First-principles data

Hf12N13 (P31m) was studied in r2SCAN, where its theoretical density equals 12.89 g cm⁻³, its energy above the convex hull of competing phases equals 17 meV per atom, its E_coh per atom equals 7.44 eV atom⁻¹ and its electronic density of states at the Fermi level N(E_F) equals 0.20 per eV per atom.

Within r2SCAN+rVV10, Nb₃Se₈Br₄ (C2/m) is found to have a formation energy from the elements of -0.79 eV atom⁻¹.

Within r2SCAN, Zr₅In₇Ga₅Sn₃ (010) (F222) is found to have a surface formation energy of 1.03 J/m².

Within r2SCAN, Ca2Al2Ge2Te (P63/mmc) is found to have a modulus of elasticity in shear of 41 GPa and a Young's modulus (Y) of 100 GPa.

Within r2SCAN, Si₂₂BAsO₄₈ (C2) is found to have a net magnetization of 0.00 μ_B/atom.

YMg3(AsO4)(SO4)3 (P-4m2) was studied in r2SCAN, where its energy above the convex hull of competing phases equals 77 meV per atom.

Within r2SCAN, the (100) surface of Y2Cu2O5 (Pnma) is found to have a surface formation energy of 0.84 J/m².

The (010) surface of Sc4Zr9S24 (Cm) was studied in r2SCAN+rVV10, where its surface formation energy equals 0.92 J/m².

Within r2SCAN+U, HfVO₃ (R3̄) is found to have a theoretical density of 7.78 g cm⁻³ and an energy above the convex hull of competing phases of 61 meV per atom.

Within r2SCAN, Rb₆Cu₃Mn₂TaSe₄S₈ (Fddd) (remark: the magnetic order is undecided) is found to have a net magnetization of 0.17 μ_B/atom.

Na4InO (F-43m) was studied in r2SCAN, where its bulk modulus B equals 24 GPa.

η-carbide-type Ti₃Cr₃O was studied in PBEsol, where its atomic volume equals 12.2 A^3/atom.

Rb₂TiO₃ (Cmcm) (ion: Cu, by: interstitial, directions: 1) was studied in a search for hops corrected in HSE06 (with a learned potential, which alone relaxed some or all structures) (remark: here with no correction for the supercell's size), where its HSE06 diffusion barrier for interstitial copper along the most favourable path equals 0.6 eV.

The (02-21) surface of Pd4Ge3As9 (R3) was studied in r2SCAN (remark: on the GeAs3 side of (02−21), S next to Ge, H to As), where its activation barrier E_a for H₂S(ads) dissociation calculated with the r2SCAN functional equals 0.07 eV, its r2SCAN TS energy for H₂S dissociation relative to the gas-phase molecule and clean surface equals -0.34 eV and its E_FS(H₂S dissociation, adjacent fragments, r²SCAN) equals -0.71 eV.

Within r2SCAN+U, a neutral Mo vacancy in LiMoO₂ (R3̄m) (in the molybdenum-rich limit) is found to have an E_form of 1.69 eV.

The (0001) surface of Hf3Tl2C2 (R-3m) was studied in the study of adsorption in HSE06+D4 (starting from r2SCAN's structures), where its H adsorption energy (HSE06+D4) equals 0.26 eV.